Within r2SCAN with HSE06 band edges, an interstitial chlorine atom in trigonal LiNbO3 (dopant-favourable growth limit, μ_Cl − μ_Cl(elemental) = -1.2 eV) (remark: a lower state may be missing; not checked against measurements) is found to have a formation energy at the VBM for charge state +4 of -2.53 eV. An O atom (bonded to 1 Ga and 3 Zn; 3.64 Å from the defect) at interstitial H (charge +1; as a hydroxyl; nearest metals Zn at 2.5 Å, Zn at 2.5 Å, Zn at 2.6 Å, Zn at 2.8 Å and Zn at 2.9 Å) in amorphous gallium-zinc oxide (1:5 Ga:Zn) was studied in DFT (r2SCAN) (remark: not checked against measurements; a learned potential made the glass; includes a lasting rearrangement of the glass; without the cell's charged background, about 0.2 eV higher per unit of positive charge; with the core hole its sign may differ), where its initial-state O 1s core-level binding energy shift relative to the O average in the defect-free film equals 0.38 eV and its initial-state O 1s core-level shift (CLS) from the same atom's binding energy in the pristine structure equals -0.19 eV. Within DFT (PBEsol), polar orthorhombic (space group No. 29) Hf0.5Zr0.5O2 with La on 6.25% of cation sites, compensating V_O on 1.56% and uncompensated V_O on 3.12% of O sites (zero pressure, single Hf15Zr15La2O61 SQS realization, uniform (no nucleation or domain walls) switching via Pbcm with through-plane O displacement past the cations) (remark: the same calculation in r2SCAN+rVV10 missed its lab check; real films switch at far lower fields) is found to have an intrinsic coercive field for forward switching, from the steepest slope of the energy path of 16.8 MV/cm and an intrinsic Ec from the steepest slope of the path (backward) of 15.4 MV/cm. hydrolytic cleavage of the indium–phosphorus bond of the InP model compound In(OH)2(H2O)-PH2 by H3O⁺ in aqueous acid (1 additional explicit water molecule(s), etchant 1 mol/L, hydrolysis pathway) was studied in PBE0-D3(BJ)/SMD//B3LYP-D4 (remark: this method missed its lab check; the metal has fewer neighbors than in many solids, so may react far more easily than its film; the metal may hold too few waters; with so few waters the barrier may be far off; ωB97M-V's barriers on metals are below measured ones), where its effective activation Gibbs energy at 25 °C (maximum rise above the lowest preceding minimum, reactants included) equals 91.9 kJ mol⁻¹ and its log10 of the Eyring rate constant per bond (s⁻¹) at 25 °C and 1 M etchant equals -3.3. A Zn atom (bonded to 4 O at 1.94 to 2.04 Å; 3.0 Å from the defect's centre; 6.7 Å into the amorphous InGaZnO4 from the other interface) at an O vacancy with added 2 H (charge +4; 6.3 Å into the amorphous InGaZnO4 from the interface) in a stack of amorphous Al2O3 on an amorphous InGaZnO4 substrate was studied in HSE06 ΔSCF (remark: atoms' shifts narrowly missed their lab check; one small model of the interface; includes a wider rearrangement of the stack; an unsure alignment; the passivant doesn't stay bonded at the defect), where its Zn 2p binding energy shift with respect to the same atom without the defect equals 0.84 eV. The reaction SiCl4(g) → SiCl3* + Cl* (dissociative adsorption; SiCl3 goes to the Ge rest atom and Cl to the Ge adatom) at an adatom and the nearest rest atom (bare Ge and bare Ge) on clean Ge(111)-2x2, adatom model (in-plane supercell area 1.66 nm²) was studied in HSE06-D3(BJ)//r2SCAN+rVV10 (remark: r2SCAN+rVV10 missed its lab check on barriers), where its forward reaction barrier from the adsorbed state equals 0.53 eV, its ΔETS with reactants at infinite separation as reference equals -0.14 eV, its activation energy for the back reaction equals 1.47 eV and its overall kinetic barrier (largest cumulative energy climb between any state and a later one) equals 0.53 eV. The recoil ejection of Ta from the surface of bare cubic TaN(100) (kick along the outward normal to the Ta atom, which has 5 Ta-N bonds to the surface and lies 0.35 Å below the highest atom, 0.77 nm² cell at 0 K) was studied in DFT (r2SCAN), where its ⟨d(Ta-N)⟩ to the surface before the kick equals 2.20 Å, its Bader charge on the kicked Ta atom before the kick equals 1.84 e and its mean partial charge from Bader analysis on the nitrogen attached to it before momentum transfer equals -1.74 e. the reaction Al(CH3CH(CH2)CH3)3* → Al(CH3CH(CH2)CH3)2* + CH3CH(CH2)CH3* on Al/Cu-terminated η2-CuAl(001) (axes b < c < a) was studied in optB88-vdW//rev-vdW-DF2 (remark: the same calculation in rev-vdW-DF2 missed its lab check; a pose with a barely broken bond is lower), where its activation energy from the adsorbed reactant equals 0.17 eV. An O atom (neighbours Ga at 1.85 Å (which has 4 O), Ga at 1.87 Å (4 O), Zn at 2.00 Å (4 O); 2.5 Å from the defect) at an O vacancy holding one H (charge +1; as H on metal; the missing O was bonded to 2 Ga and 1 Zn; nearest metals Ga at 1.7 Å, Zn at 2.0 Å, Ga at 2.5 Å, Ga at 2.8 Å and Ga at 3.2 Å) in amorphous Ga-Zn oxide (Ga:Zn = 5:1) was studied in HSE06 on r2SCAN geometries (remark: such values missed their lab check; a learned potential made the glass), where its ¹⁷O QCC (C_Q) equals 5.75 MHz and its η (EFG) equals 0.45. Within r2SCAN+rVV10, a Si dangling bond (backed by three Si, a centre of the Pb family) near the interface of HfO2-on-SiO2 double layer on Si(110) (0.6 Å into the Si from interface 4, the lower (110) face of Si against SiO2, total charge 0, reaction: Si• + H2 → Si-H + H) (remark: one path at one site in one model; the released atom ends up bonded, not free; the same calculation in HSE06 missed its lab check) is found to have an ETS − EIS of 0.88 eV, a barrier height for the reverse reaction of 0.83 eV and an EFS − EIS of 0.05 eV. a single Bi adatom at an A step (with a square microfacet) of Al(111) was studied in transition-state theory on r2SCAN+rVV10 (remark: this method missed its lab check on barriers), where its periphery-diffusion hopping rate per path along the foot of the step at 25 °C equals 1.2e+06 s⁻¹, its periphery-diffusion hopping rate per path along the foot of the step at 100 °C equals 2e+07 s⁻¹, its periphery-diffusion hopping rate per path along the foot of the step at 250 °C equals 4.9e+08 s⁻¹ and its periphery-diffusion hopping rate per path along the foot of the step at 400 °C equals 2.9e+09 s⁻¹. The O atom (of those within 4 Å) whose 1s level changes most at an O vacancy (charge 0) in amorphous In-Ga-Zn oxide (In:Ga:Zn = 2:1:3) was studied in DFT (r2SCAN) (remark: such values missed their lab check; a learned potential made the glass; some sites may ionize in a larger cell; some sites include a lasting rearrangement of the glass), where its mean absolute nuclear quadrupole coupling constant C_Q of oxygen-17 across 27 sites equals 3.09 MHz, its minimum absolute nuclear quadrupole coupling constant C_Q of oxygen-17 among 27 sites equals 1.64 MHz, its greatest magnitude of C_Q = e²qQ/h for ¹⁷O among 27 sites equals 5.69 MHz, its spread (1 s.d.) in the absolute value of the nuclear quadrupole coupling constant C_Q of ¹⁷O among 27 sites equals 1.23 MHz, its average absolute ¹⁷O quadrupole coupling constant C_Q for the 3 sites where O is bonded to 2 In and 1 Ga equals 3.89 MHz and its average absolute ¹⁷O quadrupole coupling constant C_Q for the 4 sites where O is bonded to 2 In and 2 Zn equals 2.64 MHz. Within hybrid DFT (HSE06), an O vacancy in amorphous In2O3 (in cells of 150 atoms) (O site coordinated to 3 In, mean of 9 sites) (remark: a learned potential made the glass; probably too shallow; leaves out levels buried in the valence band; some of its traps are shallow in r2SCAN, and may ionise in a larger cell) is found to have a filled Kohn-Sham defect level relative to the conduction band minimum, charge 0 of -0.56 eV. Within B3LYP-D4/C-PCM, the GeF3-NH2 + H2O reaction (aq, Ge–N cleavage, cluster model of oxidized Ge nitride surface) (associative route in pure H₂O, 3 explicit waters in addition to the reactants) (remark: this method missed its lab check) is found to have a Gibbs free energy at 25 °C of the upper point relative to the lower point (points taken from the ωB97M-V barrier) of 74.6 kJ mol⁻¹. Vanadium at the lanthanum position in hexagonal La2O3 in P-3m1 (charge +1, spin 1/2, about Cs symmetry, nucleus: La with 7 O at 2.37 to 2.72 Å, 3.97 Å from the atom with the most spin, mean of 2 alike) was studied in hybrid DFT (HSE06) (remark: hardly checked against measurements for such a metal; the isotropic part lacks core polarization), where its smallest-magnitude principal value of the ¹³⁹La hyperfine tensor equals -2.17 MHz, its middle eigenvalue of the ¹³⁹La hyperfine interaction tensor (ordered by absolute value) equals -2.58 MHz and its principal ¹³⁹La hyperfine coupling of largest magnitude equals -3.14 MHz. Hafnium at the yttrium position in cubic Y2O3 (Y site surrounded by 6 O atoms averaging 2.28 Å away, m_tot(q = +1) = 0 μB, m_tot(q = 0) = 1 μB, q = +1 not in its ground-state configuration) was studied in DFT (r2SCAN) (remark: the host also self-traps holes; from an extrapolated curve; such barriers missed their lab check, and real ones can be far lower), where its Eb (Marcus), hole capture, q = 0 equals 2.02 eV.